Compound, Symmetry, Functional, E_f [eV per atom]
InGaTe, P3m1, r²SCAN+rVV10, -0.2